First-principles data

- ruthenium monoaluminide (No. 221), relaxed [100] tensile loading at a fixed hydrostatic pressure of −2 GPa, stress and strain measured from equilibrium at that pressure: r2SCAN meta-GGA distance between the Ru-Ru neighbours that the load stretches most (at 20% tensile strain) 3.588 Å
- Ru (P63/mmc), under a constant hydrostatic pressure of 4 GPa, in shear on (0001) along [1-100], other stresses relaxed, stress and strain counted from the hydrostatic state: r2SCAN meta-GGA distance between the Ru-Ru neighbours that the load stretches most (at 0% shear strain) 2.631 Å, distance between the Ru-Ru neighbours that the load stretches most (at 1.4% shear strain) 2.650 Å, distance between the Ru-Ru neighbours that the load stretches most (at 3.5% shear strain) 2.680 Å, distance between the Ru-Ru neighbours that the load stretches most (at 7% shear strain) 2.739 Å, distance between the Ru-Ru neighbours that the load stretches most (at 10.5% shear strain) 2.817 Å, distance between the Ru-Ru neighbours that the load stretches most (at 12.2% shear strain) 2.867 Å